formula  space group  case  functional  remark  result
uncovered (110) face of molybdenum  -  band of the symmetric Mo-C stretch of CH3 bonded to three Mo (one mode per cell) at the reacting site after the step AlMe2(OiPr) → AlMe(OiPr)* + Me*, computational cell 1.1 nm² in area  PBEsol  the product may have lower forms  bond length averaged over the stretching bonds 2.309 Å
zinc blende SiGe  No. 216  vacancy–P complex (V_Si–P_Si), ordered alloy, total magnetic moment 1 μB for q = -2 and 0 μB for q = -3  HSE06  the same atoms are lower as another defect; such energies were too low in their lab check  vertical photoionization energy for electron emission from charge state -3 0.17 eV; photon energy of vertical emission on hole capture at charge -3, if radiative 0.92 eV
cubic Al3 In1 P4  No. 215  substitutional Sc on the Al site (Sc_Al), alloy with an ordered atomic arrangement  HSE06  -  nearest-neighbour Sc–P distance, charge state 0 2.52 Å; distance of the Sc atom from the lattice site, charge 0 0.01 Å
bare In0.5Ga0.5As(110)  -  O atom (bonded to As and Ga of the surface) of adsorbed atomic O, coverage 0.69 per nm²  HSE06 ΔSCF on r2SCAN+rVV10 geometries  not checked against measurements; the alloy is an ordered stand-in; a bond of the surface opens  O 1s chemical shift referenced to the oxygen atom bonded to 2 H in the free H₂O molecule -5.27 eV
the reaction AlH(Me-amd)* → Al(Me-amd)* + H* on Cu(111)  -  Me-amd: N,N'-dimethylacetamidinate  harmonic transition-state theory on rev-vdW-DF2  this method missed its lab check on barriers  log10(k1/s⁻¹), forward step, T = 200 °C 12.7; log10(k1/s⁻¹), forward step, T = 300 °C 12.9; log10(k1/s⁻¹), forward step, T = 400 °C 13.0; log₁₀(k_−1/s⁻¹), reverse step, per site with θ = 1 for each reacting adsorbate, T = 300 °C 11.9
bare rutile SnO₂(110)  -  ordered monolayer of the amine C18H39N (R-NH2 → RNH2*, R = octadecyl), 4.66 molecules/nm², 2 per cell  optB88-vdW on rev-vdW-DF2 geometries  not checked against measurements; sensitive to the slab's thickness; not every molecule is bonded to the surface  reaction energy per molecule relative to the uncoated surface and gas-phase molecules (negative = favorable) -3.38 eV
amorphous In-Ga-Zn oxide (In:Ga:Zn = 10:1:1)  -  O atom (bonded to 3 In and 1 Zn; 2.66 Å from the defect) at interstitial H (charge -1; as a hydroxyl; nearest metals In at 2.4 Å, In at 2.7 Å, In at 2.8 Å, Ga at 2.9 Å and In at 3.4 Å)  r2SCAN  such values missed their lab check; a learned potential made the glass; the structure isn't a minimum in HSE06; it may ionize in a larger cell; metals trap two of the electrons, and in HSE06 such forms are almost never as stable as charge +1; includes a lasting rearrangement of the glass  ¹⁷O quadrupole coupling C_Q (eQV_zz/h) -2.25 MHz; EFG asymmetry parameter η 0.42
P-4m2 InAlP₂ with 6.8×10²⁰ C atoms/cm³ occupying 6.25% of the In positions  -  ordered alloy, periodic neutral dopants, undoped r2SCAN lattice, site symmetry m, no SOC  r2SCAN  not checked against measurements  calculated bandgap of the undoped material 1.920 eV
clean Al(111) single-crystal surface  -  ordered monolayer of the phosphonic acid C4H11O3P (R-PO(OH)2 → RPO3* + H2, R = butyl), 4.15 molecules/nm², 2 per cell  rev-vdW-DF2  not checked against measurements  bare-substrate work function 4.23 eV
aqueous deprotonation with ligand loss [La(C₆H₆O₇)(H₂O)₇]⁺ → [La(C₆H₅O₇)(H₂O)₆] + H₂O + H⁺  -  ligand, in any protonation state: citrate  r2SCAN-D4/SMD//B3LYP-D4 with no outer waters and a literature proton hydration energy  the same calculation in ωB97M-V/SMD missed its lab check; the method's mean absolute error on like measurements is 4.0 log units  pKa value at 25 °C 2.5
N replacing O at the 180° (213̄0) DW in wurtzite-phase ZnO  -  an IDB* broken by a kink at every 2.5 cells, which steps forward by shifting these kinks along, carrying one defect of charge -1 on every 89 Å² of wall  r2SCAN+rVV10  not checked against measurements  DW migration barrier, defect-free, same wall area 0.491 eV
β-Si₃N₄(0001) surface with 6.0 OH and 6.0 NH groups per nm²  -  etch step (*N)2(*NH)SiF + HF(g) + NH3(g) → (*N)2SiF2···*NH2 + NH3(g) (HF adding across the Si-N back bond (to *NH), with NH3 as the proton's relay), periodic surface cell, 1.50 nm² in area  transition-state theory on ωB97M-V//r2SCAN+rVV10  r2SCAN+rVV10 missed its lab check on barriers; a lower path may exist; the surface is metastable, as it has a lower form  log10(k/s⁻¹) from the adsorbed state at 25 °C -16.0; log10(k/s⁻¹) from the adsorbed state at 250 °C -3.8; log10(k/s⁻¹) from the adsorbed state at 600 °C 2.8
gaseous InCl3(CO)⁻  -  doublet, in loosely held pieces, anion of: carbonyltrichloroindium  ωB97X-D3(BJ)  -  Hirshfeld charge of the indium atom 0.26 e; partial charge per Cl atom (Hirshfeld) -0.41 e; Hirshfeld spin population ρ_spin(In) 0.66; Hirshfeld spin population per Cl atom 0.10
alpha-CaF₂  -  substitutional Be on the Ca site (Be_Ca)  r2SCAN  this charge state isn't settled  nearest-neighbour Be–F distance, charge state +3 1.55 Å; distance of the Be atom from the lattice site, charge +3 0.84 Å; nearest-neighbour Be–F distance, charge state +1 1.58 Å; distance of the Be atom from the lattice site, charge +1 0.84 Å
CH₃C(CH)CH₃ adsorbate on a Mo/Si-terminated (110) slab of tetragonal MoSi₂  -  -  r2SCAN+rVV10//rev-vdW-DF2  the same calculation in rev-vdW-DF2 missed its lab check  E_form using CH₄ gas and H₂ gas as references 2.93 eV
Hf(HN(CH3)2)(N(CH3)2)2Cp(NH) adsorbed on Hf/N-terminated HfN(100)  -  -  optB88-vdW//rev-vdW-DF2  the same calculation in rev-vdW-DF2 missed its lab check; some starts fell apart, so it may be short-lived  formation energy taking Hf(s), CH₄(g), NH₃(g) and H₂(g) as the reference states 4.25 eV
Ge(111) surface with each topmost Ge atom bonded to one H atom  -  etch step (*Ge)SiH2(OH) + HCl(g) → *GeH + SiH2Cl(OH)(g) (HCl breaking the last Si-Ge back bond), simulation box with 1.25 nm² in-plane area  HSE06-D3(BJ)//r2SCAN+rVV10 with a ωB97M-V cluster correction  not checked against measurements  energy of adsorption before reaction (negative = favourable) -0.29 eV; ΔE_rxn with reactants and products at infinite separation -0.62 eV; adsorbed product complex energy with respect to the isolated reactants -0.89 eV; desorption energy of the gas-phase product 0.27 eV
interstitial Rh in amorphous La₂O₃  -  total charge -1, EF halfway between the band edges, sample mean over cells with the metal at each cell's lowest-energy site  r2SCAN+rVV10 on r2SCAN geometries  not checked against measurements; a learned potential made the glass; the glass settled further in some cells  dissolution energy relative to bulk Rh 1.91 eV; solution energy (atomic Rh reference) -3.88 eV
amorphous Ga₂O₃  -  O atom (bonded to 3 Ga; 2.76 Å from the defect) at interstitial H (charge +1; as a hydroxyl; nearest metals Ga at 2.4 Å, Ga at 2.4 Å, Ga at 2.5 Å, Ga at 2.5 Å and Ga at 2.6 Å)  r2SCAN  not checked against measurements; a learned potential made the glass; without the cell's charged background, about 0.2 eV higher per unit of positive charge; with the core hole its sign may differ  initial-state O 1s core-level binding energy shift relative to the O average in the defect-free film -0.55 eV; initial-state O 1s core-level binding energy shift relative to the same atom in the defect-free structure 0.20 eV
amorphous multicomponent oxide with In, Ga and Zn cations in a mole ratio of 2:3:1  -  O atom (bonded to 3 In and 1 Ga at 1.96 to 2.37 Å), quenched sample no. 3, free of defects  r2SCAN  such values missed their lab check; a learned potential made the glass  ¹⁷O quadrupole coupling C_Q (eQV_zz/h) 2.53 MHz; EFG asymmetry parameter η 0.59
orthorhombic Si2 Zr1  No. 63  substitutional Ti on the Si site (Ti_Si), lowest-energy inequivalent site  r2SCAN  not checked against measurements  Ti impurity formation energy, referenced to bulk Ti and bulk Si 0.52 eV
(110) GaAs capped with HfO₂  -  Ga atom (bonded to 1 O at 2.04 Å and 3 As at 2.42 to 2.49 Å; 2.4 Å from the defect's centre; 1.1 Å into the GaAs from the interface) at an As dangling bond (backed by three Ga) (charge -1; 0.7 Å into the GaAs from the interface) in a stack  HSE06 ΔSCF  atoms' shifts narrowly missed their lab check; one small model of the interface  ΔBE(Ga 2p) vs. the interior average of defect-free GaAs -0.17 eV
a-Si₂N₂O  -  reaction Si-N + HCl → Si-Cl + H-N of one molecule with one Si-N bond, one representative scissile bond of 1.76 Å making angles of 134° and 139° at N, first shells: 1 O and 3 N around the attacked Si, 3 Si around the leaving N  transition-state theory on r2SCAN+rVV10  not checked against measurements; a learned potential made the glass; no tunnelling or back reaction  lg A at 25 °C (prefactor A in s⁻¹, incl. ZPVE contribution) 14.0; common logarithm of the rate constant in s⁻¹ at T = 400 °C, given a molecule neighboring the bond 9.1; log10 of the reaction rate per bond in s⁻¹ at 400 °C, in equilibrium with the gas at 1 bar -16.8; lg A at 400 °C (prefactor A in s⁻¹, incl. ZPVE contribution) 13.6; common logarithm of the rate constant in s⁻¹ at T = 900 °C, given a molecule neighboring the bond 11.0; log10 of the reaction rate per bond in s⁻¹ at 900 °C, in equilibrium with the gas at 1 bar -7.4
α-quartz SiO₂(101̄0) slab with vicinal silanols at 7.6 per nm²  -  gain peak (mostly the O-H stretch of OH bonded to Si) in the infrared difference spectrum (after less before, reacting groups only, field normal to the surface, 20 cm-1 line width) of the step O-H* + HfCl4 → O-HfCl3* + HCl, computational cell 1.3 nm² in area  r2SCAN+rVV10  such values missed their lab check in r2SCAN+rVV10; the product may have lower forms  harmonic frequency 3792 cm-1
monoclinic HfO₂  -  Lu–In complex (Lu_Hf–In_Hf), spin state with total moment 0 μB for defect charge 0 and 1 μB for defect charge -1  HISS  one charge is never the lowest (negative U); this method missed its lab check  acceptor ionization energy (0/-1) 2.17 eV; trap depth Ec − Et (0/-1) 4.40 eV
shorted capacitor of tetragonal (P4mm) PbZr0.5Ti0.5O3 (001) between Ru(0001) electrodes  -  11 cation planes thick, ending in (Zr,Ti)O2, ordered alloy, hcp Ru strained to fit the film, abrupt single-domain model  r2SCAN+rVV10  the same calculation in HSE06 missed its lab check  EC − EF at the interface that the polarisation points away from 0.95 eV; n-type Schottky barrier with polarisation pointing towards the interface 0.66 eV; hole SBH at the interface on the tail side of the polarization vector 1.87 eV; hole injection barrier at the electrode to which the polarization points 2.16 eV
sandwich of non-crystalline SiO₂ between TaN(001) slabs (oxygen content raised by 4.0 atoms per nm²)  -  O atom (bonded to 1 Si at 1.64 Å and 1 Ta at 1.91 Å with an angle of 134°; 2.5 Å from the defect's centre; 2.0 Å into the amorphous SiO2 from the electrode's outer plane) at an O vacancy (3.9 Å into the amorphous SiO2 from the electrode's outer plane) in a stack  r2SCAN ΔSCF  atoms' shifts narrowly missed their lab check; one small model of the interface; the oxide's binding energies are probably too high  O 1s CEBE (zero at EF, scale calibrated to one measured line) 531.12 eV
amorphous multicomponent oxide with In, Ga and Zn cations in a mole ratio of 1:1:2  -  O atom (bonded to 1 In, 1 Ga and 2 Zn at 1.95 to 2.09 Å), quenched sample no. 8, free of defects  r2SCAN  such values missed their lab check; a learned potential made the glass  ¹⁷O quadrupole coupling C_Q (eQV_zz/h) 2.33 MHz; EFG asymmetry parameter η 0.84
perovskite (SrZrO₃)_8 containing 1 substitutional Zn at Sr positions  -  stress-free cell, Pm, pseudocubic setting with a ≤ b ≤ c  PBEsol on r2SCAN+rVV10 geometries  not checked against measurements  mean Born effective charge Z*aa of Sr 2.48 e; avg. Sr Born effective charge (BEC, bb component) 2.47 e; average dynamical effective charge of strontium in the c direction 2.51 e; mean Born effective charge Z*aa of Zn 2.34 e; avg. Zn Born effective charge (BEC, bb component) 2.22 e; average dynamical effective charge of zinc in the c direction 1.83 e
orthorhombic Hf1 Si2  No. 63  isolated [001] nanowire with a diameter of 0.92 nm, made, longitudinal transport at 300 K, one 15-atom Hf₅Si₁₀ unit per period  r2SCAN  not checked against measurements; partly reconstructed from the ideal cut; magnetic here, unlike the bulk, perhaps spuriously; very sensitive to the Fermi level  conductance in the ballistic limit (Fermi energy shifted by -0.2 eV) 3.27 G₀; conductance in the ballistic limit (Fermi energy shifted by -0.1 eV) 2.85 G₀; conductance in the ballistic limit (Fermi energy shifted by +0.1 eV) 2.37 G₀; conductance in the ballistic limit (Fermi energy shifted by +0.2 eV) 2.79 G₀
SiH₂I₂ adsorbed on the CH₂CHCH₂-precovered (3.4 nm⁻²), Co/Si-terminated CoSi(100) surface  -  slab area 1.17 × 10⁻¹⁴ cm² per cell  optB88-vdW//rev-vdW-DF2  the same calculation in rev-vdW-DF2 missed its lab check on clean surfaces; the layer rearranges into a higher form than its reference, and a lower one may exist; it may split as it lands  adsorption energy E_ads (negative = bound) -1.43 eV
interstitial H near the interface of SiO2 on relaxed Si0.25Ge0.75(001)  -  1.2 Å into the amorphous SiO2 from interface 2, bonded to 1 Ge at charge +1, bonded to 1 Si at charge -1  TASK  one site in one model; its rebonding leaves an atom further out short of a bond; its depth differs with its charge; the same calculation in HSE06 missed its lab check  ε(+1/-1) − E_VBM, Si₀.₂₅Ge₀.₇₅ 0.00 eV